| Compound | Space group | System | Method | Remark | Result |
|---|---|---|---|---|---|
| gas-phase formation of Al(HCOO)Cl2 and HCl from AlCl3 and HCOOH by protonolysis | - | - | transition-state theory with Eckart tunneling on PW6B95-D3(BJ)//ωB97X-D3(BJ) | the same calculation in ωB97M-V missed its lab check on rates; overstated, as the saddle lies below the reactants | log₁₀ of the second-order rate constant (cm³ molecule⁻¹ s⁻¹) in the infinite-pressure limit at 100 °C -10.4; log₁₀ of the second-order rate constant (cm³ molecule⁻¹ s⁻¹) in the infinite-pressure limit at 200 °C -11.1; log₁₀ of the second-order rate constant (cm³ molecule⁻¹ s⁻¹) in the infinite-pressure limit at 300 °C -11.5; log₁₀ of the second-order rate constant (cm³ molecule⁻¹ s⁻¹) in the infinite-pressure limit at 400 °C -11.8 |
| Hf(NMe2)4 adsorbed on fluorinated monoclinic ZrO2(-111), with 18.0 F per nm² | - | coverage 0.75 per nm², intact | ωB97M-V//r²SCAN+rVV10 | not checked against measurements; the surface is metastable, as it has a lower form; a bond of the surface opens | binding energy to the surface (negative if bound) -2.62 eV |
| gas-phase protolysis Ni(tmeda)Cl2 + CH3OH → Ni(tmeda)(CH3O)Cl + HCl | - | tmeda: tetramethylethylenediamine | ωB97M-V//ωB97X-D3(BJ) | this method missed its lab check on transition metals' reaction enthalpies | ΔH of reaction at 298 K 101.9 kJ/mol; ΔG_rxn (100 °C, 1 bar) 106.6 kJ/mol; ΔG_rxn (200 °C, 1 bar) 108.3 kJ/mol; ΔG_rxn (300 °C, 1 bar) 109.9 kJ/mol; ΔG_rxn (400 °C, 1 bar) 111.5 kJ/mol |
| amorphous In-Ga-Zn oxide (In:Ga:Zn = 1:3:6) | - | O atom (neighbours Ga at 1.84 Å (which has 3 O), Ga at 1.85 Å (4 O), Zn at 1.96 Å (4 O); 3.06 Å from the defect) at an O vacancy (charge +1; the missing O was bonded to 2 Ga and 2 Zn; nearest metals Ga at 1.9 Å, Zn at 2.4 Å, Zn at 2.4 Å, Ga at 2.7 Å and Ga at 3.5 Å) | HSE06 on r²SCAN geometries | a learned potential made the glass; this form is never the stable one in HSE06 | spin-up minus spin-down s-electron count in the atomic PAW sphere 0.005 electrons; p component of the local spin magnetization in the PAW sphere 0.067 electrons |
| c-indium oxide | - | (Ti_In + O_i) complex, in its lowest form at each charge | DFT-HSE06 | not checked against measurements | defect relaxation volume in charge state -1 at E_F = E_VBM 3.4 Å³; V_rel (q = -1, E_F = CBM) -2.5 Å³; min. slope of formation energy vs. (001) biaxial tensile strain across orientational variants of the defect, q = -1, E_F = VBM -63 meV/%; (dE_f/dε_∥)_max over orientations, (001) biaxial strain, tension positive, q = -1, E_F = E_VBM -21 meV/%; strain derivative of the defect formation energy for uniaxial stress along [110] (tensile strain positive), charge state -1, E_F at the VBM, minimum over defect orientations -67 meV/%; max. dE_f/dε over orientations (uniaxial stress ∥ [110], tensile ε > 0, q = -1, E_F = E_VBM) 49 meV/% |
| gas-phase reaction e + FeI2(CO) → CO⁺ + FeI2 + 2e | - | - | PBE0-D3(BJ)//ωB97X-D3(BJ) | not checked against measurements | thermochemical reaction threshold ΔE(0 K) 14.63 eV |
| a single Rh adatom on Rh(111) with a quarter monolayer of C | - | - | DFT-PBEsol | the same calculation in r2SCAN+rVV10 missed its lab check on metal adatoms; the added element's arrangement is assumed | adatom adsorption energy, E_ads = E(slab+atom) − E(slab) − E(atom) -7.788 eV |
| amorphous HfO2 surface at a coverage of 6.7 F atoms per nm² | - | surface O atom (bonded to Hf, and to Mo of the adsorbate; 2.2 Å below the adsorbate-free surface's top heavy atom) beside reacted MoO2Cl2 (split into ClMoO2 (on Hf and O) and Cl (on Hf)), coverage 0.84 per nm² | r²SCAN on r²SCAN+rVV10 geometries | one small patch, and a learned potential made the glass; the surface is metastable, as it has a lower form; other products may be lower | ground-state QTAIM charge of O -0.98 e; Bader charge of O with the core hole (hole charge included) -0.64 e |
| free pair of neutral iron and tantalum atoms | - | lowest electronic state found, relative to the separate atoms | scalar-relativistic LDA | not checked against measurements | interaction energy at a separation of 0.3 Å 10372.8 eV; interaction energy at a separation of 0.35 Å 6871.1 eV; interaction energy at a separation of 0.4 Å 4638.3 eV; interaction energy at a separation of 0.45 Å 3216.2 eV; interaction energy at a separation of 0.5 Å 2293.2 eV; interaction energy at a separation of 0.6 Å 1228.5 eV |
| gaseous MoBr(CO)3 | - | name: bromotricarbonylmolybdenum | binary-encounter-Bethe (BEB) theory on Hartree-Fock orbitals with an ωB97M-V threshold | not checked against measurements; Hartree-Fock's electronic state may differ from DFT's | k_iz (Maxwellian, T_e = 2 eV) 4.6e-16 m³/s; k_iz (Maxwellian, T_e = 3 eV) 3.4e-15 m³/s; k_iz (Maxwellian, T_e = 5 eV) 2.1e-14 m³/s; k_iz (Maxwellian, T_e = 10 eV) 1.1e-13 m³/s |
| In-Ga-Zn oxide (amorphous, 10:1:1 metal atomic ratio) | - | O atom (neighbours Ga at 1.89 Å (which has 4 O), Zn at 2.17 Å (4 O), In at 2.18 Å (5 O), In at 2.32 Å (5 O); 2.42 Å from the defect) at an O vacancy (charge +2; the missing O was bonded to 2 In, 1 Ga and 1 Zn; nearest metals Zn at 1.9 Å, In at 2.3 Å, In at 2.5 Å, Ga at 2.5 Å and Ga at 3.6 Å) | DFT-r2SCAN | not checked against measurements; a learned potential made the glass; without the cell's charged background, about 0.2 eV higher per unit of positive charge; with the core hole its sign may differ | initial-state chemical shift of the O 1s binding energy from its mean in the defect-free film 0.68 eV; O 1s BE shift (initial state only, same atom, defective minus pristine) 0.58 eV |
| beta-silicon nitride | - | Pt_Si, net spin 0 μB at charge 0 and 1 μB at charge -1 | HISS | - | generalised configuration coordinate offset ΔQ between the 0 and -1 charge states 3.23 amu^½ Å; largest single-atom relaxation between charge states 0 and -1 0.27 angstrom |
| gaseous NbEtCl4 | - | name: tetrachloro(ethyl)niobium | PBE0-D3(BJ)//ωB97X-D3(BJ) | not checked against measurements | VIE 9.88 eV; IE_ad 8.57 eV; vertical electron affinity 2.30 eV; EA (adiabatic) 2.66 eV; first VDE of the corresponding monoanion 2.92 eV |
| 4H-SiC | P63mc | interstitial Ir, net spin 0 μB at charge +1 and 1 μB at charge 0 | DD-r²SCAN | such values missed their lab check | luminescence band width at 0 K for capture of an electron by the defect with charge +1 0.29 eV; emission FWHM at 0 K for hole capture in charge state 0 0.34 eV |
| nickel monoaluminide (NiAl) | Pm-3m, No. 221 | step along [010] on the Al-terminated (100) surface, unreconstructed, one layer high, from the vicinal (501) surface with terraces 14.3 Å wide, second lowest-energy edge termination in PBEsol at midway chemical potentials, whose least coordinated atom is Al with 6 neighbours, with 0.5 more Al atoms per period than the crystal and its terraces would have, mean over the Ni atoms with 13 neighbours within 2.98 Å | DFT-PBEsol | - | z − z_bulk (z along the outward normal of the vicinal surface) 0.08 angstrom; mean bond-length relaxation (d − d_bulk)/d_bulk 0.7 %; occupied d-band center relative to the Fermi level -2.37 eV |
| rhodium aluminide (RhAl) | Pm-3m, No. 221 | 0.2 at.% excess Rh | r²SCAN + transition-state theory with r²SCAN vibrations | this method missed its lab check on diffusion in compounds; a lower path may exist | activation energy for net-transport (not tracer) diffusion of Al at 300 °C 2.20 eV; log10 D_Al (cm²/s) at 100 °C, net transport, not tracer -33.2; log10 D_Al (cm²/s) at 300 °C, net transport, not tracer -22.8; log10 D_Al (cm²/s) at 400 °C, net transport, not tracer -19.9; diffusion prefactor D_0 for net transport of aluminum, not tracer 0.0004 cm²/s; ΔV* for Al diffusion (net transport, not tracer) 0.51 atomic volumes |
| initially clean wurtzite ZnO(10-10) surface after adsorption of 1.5 HBr molecules per nm² | - | removal of one surface atom as ZnBr2(g), 1.34 nm² cell | RPBE//r²SCAN+rVV10 | not checked against measurements; an upper bound | E_removal (easiest site found, any ligands from the surface) 2.67 eV |
| Li2AgSn | F-43m, No. 216 | - | RPBE | not checked against measurements | squared intraband plasma frequency in energy units, ħ²ω_p² 39.0 eV² |
| non-crystalline Ga2O3 | - | O atom (bonded to 3 Ga; 2.60 Å from the defect) at an O vacancy (charge +2; the missing O was bonded to 3 Ga; nearest metals Ga at 1.8 Å, Ga at 2.2 Å, Ga at 2.4 Å, Ga at 2.4 Å and Ga at 3.2 Å) | HSE06 on r²SCAN geometries | such values missed their lab check; a learned potential made the glass; includes a lasting rearrangement of the glass | oxygen-17 quadrupolar coupling C_Q 6.07 MHz |
| cleavage of the Si–Ge bond by HF in water for the SiH(GeH3)F-GeH3 cluster model of SiGe | - | 3 further explicit waters, etchant at 1 mol/L, associative path | ωB97M-V/SMD//B3LYP-D4 | this method missed its lab check | Gibbs energy ΔG of the post-reactive complex relative to the reactants at infinite separation (25 °C) -69.8 kJ/mol |
| gallium nitride (GaN) | - | (As_N + Va_N) complex, charge 0, spin 1/2, about Cs symmetry, nucleus: Ga with 4 N at 1.92 to 1.94 Å, 6.19 Å from the atom with the most spin | DFT-HSE06 | - | C_Q(⁶⁹Ga) 3.62 MHz; EFG asymmetry parameter η 0.14; Voronoi atomic spin population ρ 0.010 electrons; site-projected net spin of s character (PAW sphere) 0.003 electrons; integrated p spin density inside the atomic PAW sphere 0.007 electrons; d-projected spin magnetization within the atom's PAW sphere 0.002 electrons |
| gaseous AlH(NMe2)2⁻ | - | doublet, anion of: bis(dimethylamido)hydridoaluminium | ωB97X-D3(BJ) | the ion is at best metastable | ZPE 4.589 eV |
| gaseous Mo(MeCp)2 | - | name: bis(methylcyclopentadienyl)molybdenum | PBE0-D3(BJ)//ωB97X-D3(BJ) | not checked against measurements | vertical electron affinity 0.23 eV; EA (adiabatic) 0.42 eV; first VDE of the corresponding monoanion 0.56 eV |
| gas-phase reaction Pd(thd)2 → Pd(thd) + thd | - | thd: 2,2,6,6-tetramethyl-3,5-heptanedionato | r²SCAN-D4//PBE0-D3(BJ) | not checked against measurements | bond dissociation enthalpy at 298 K 382.5 kJ/mol |
| elementary step SiCl(ads) + H(ads) → HCl(ads) + Si(ads) on Ru(0001) | - | - | r²SCAN+rVV10//rev-vdW-DF2 | not checked against measurements | reaction energy with each species adsorbed separately 1.76 eV |
| rhombohedral aluminum fluoride | - | B_Al | DD-RSH-CAM | - | luminescence band width at 300 K for capture of an electron by the defect with charge +1 1.07 eV |
| alpha-quartz SiO2 | P3221 | As on Si's site next to interstitial F, charge +1, spin 1/2, about C1 symmetry, nucleus: As with 4 O at 1.68 to 1.69 Å, part of the defect, 2.35 Å from the atom with the most spin | DD-PBE0 on HSE06 geometries | the isotropic part lacks core polarization | ⁷⁵As isotropic hyperfine coupling constant a_iso -11.9 MHz; ⁷⁵As dipolar hyperfine coupling A_dip (A∥ = A_iso + 2A_dip) -1.09 MHz |
| amorphous In-Ga-O with In:Ga = 2:1 | - | In atom (neighbours O at 2.11, 2.15, 2.18, 2.20 and 2.21 Å; nearest metal In at 3.13 Å; 2.14 Å from the defect) at an O vacancy (charge +1; the missing O was bonded to 3 In and 1 Ga; nearest metals In at 1.9 Å, In at 2.1 Å, Ga at 2.2 Å, In at 2.7 Å and Ga at 3.3 Å) | DFT-r2SCAN | not checked against measurements; a learned potential made the glass; this method's Ga and In couplings were 30 to 70% too small in two measured radicals; the isotropic part lacks core polarization; this form is never the stable one in HSE06 | A_iso(¹¹⁵In) 835 MHz; smallest-magnitude eigenvalue of the In-115 hyperfine matrix 794 MHz; ¹¹⁵In hyperfine coupling tensor principal component (intermediate in magnitude) 795 MHz; strongest principal hyperfine coupling to the indium-115 nucleus 917 MHz |
| gas-phase dissociative ionization e⁻ + Si(CH2tBu)F3 → SiF3⁺ + CH2tBu + 2 e⁻ | - | - | PBE0-D3(BJ)//ωB97X-D3(BJ) | not checked against measurements | thermochemical reaction threshold ΔE(0 K) 13.31 eV |
| clean Cu(111) | - | ordered monolayer of the alkyne C8H6 (R-C≡CH → RCC* + ½ H2, R = phenyl), 4.55 molecules per nm², 2 per cell | optB88-vdW on rev-vdW-DF2 geometries | this kind of calculation missed its lab check; such changes were mostly too negative; noisy by about 0.05 eV | ΔΦ -1.72 eV |
| [Bi(C2H6O7P2)(H2O)6]+ in aqueous media | - | dodecahedral, singlet, ligand bound by 2 phosphoryl O, protonated at alcohol O and phosphoryl O ×2; ligand, in any protonation state: 1-hydroxyethane-1,1-diphosphonate | B3LYP-D4/C-PCM with no outer waters | - | shortest bond length from Bi to the ligand's phosphoryl O 2.311 Å; longest bond length from Bi to the ligand's phosphoryl O 2.328 Å; shortest Bi–OH2 bond length 2.507 angstrom; longest Bi–water bond distance 2.636 angstrom |
| YPtP | P-6m2 | r2SCAN structure | HSE06 + Boltzmann transport with a constant mean free path | not checked against measurements | three-axis-averaged transverse orbital Δρ/ρ(0) at Bℓ = 100 T nm (ℓ the mean free path) 0.26 %; three-axis-averaged transverse orbital Δρ/ρ(0) at Bℓ = 1000 T nm (ℓ the mean free path) 12 %; three-axis-averaged longitudinal orbital magnetoresistance at Bλ = 100 T·nm 0.035 %; three-axis-averaged longitudinal orbital magnetoresistance at Bλ = 1000 T·nm 2.3 % |